MnFeGa (P63/mmc); r²SCAN; largest atom-resolved magnetic moment 3.49 μB; magnetization 1.75 T; spin polarization ratio at the Fermi energy (absolute value) 70 %; E(lowest non-FM order) − E(FM) 29.3 meV per magnetic atom
ordered MgSn$_{0.5}$Si$_{0.5}$P$_{2}$ (I$\bar{4}$); r²SCAN; density 2.89 g cm⁻³; ΔE vs. competing phases 4 meV per atom; crystal binding energy relative to isolated atoms 3.58 eV atom⁻¹
Ti$_{2}$MoB$_{2}$ (P4/mbm), (301) surface plane; r²SCAN; E$_{vac}$ − E$_{F}$ 3.95 eV
NiGeO2 (P21); r2SCAN+U; B$_{0}$ 61 GPa
Pd2S3 (Pmmn); r2SCAN+rVV10; formation energy -0.31 eV atom⁻¹
ordered Hg$_{0.2}$Cd$_{0.8}$Te (R3m), Hg self-interstitial; r2SCAN+rVV10; binding energy of an extra mercury atom to the host lattice -1.38 eV; lattice volume expansion due to a single mercury interstitial 25.9 Å^3; Δμ$_{tot}$ of the cell upon incorporation of a single Hg atom 0.00 μB
Ba$_{2}$YAlTe$_{5}$ (Cmc2$_{1}$); HSE; theoretical E$_{gap}$ 1.71 eV
L21 Co$_{2}$FeAl, (110) surface plane, sites: 1; RPA, on RPBE's structures; CH$_{3}$ adsorption energy (RPA) 0.20 eV
Pr3ErO6 (Ia-3), neutral O vacancy; r²SCAN (remark: 4f moments left out); total magnetic moment change ΔM upon vacancy formation 0.00 μB
TbZnGe (P6$_{3}$/mmc); r2SCAN+rVV10; elongation of the Wulff polyhedron 1; flatness of the equilibrium crystal habit 1.051; surface energy weighted by Wulff facet area fractions 1.48 J/m2; formation energy of a 5 nm nanoparticle -0.575 eV atom⁻¹; sphericity of the Wulff shape 0.94
Ca2Ga2O5 (Pbca); r²SCAN; average volume per atom 12.7 Å³ per atom
Ni$_{3}$Rh$_{2}$ (R$\bar{3}$m); r²SCAN; average volume per atom 12.2 Å³ per atom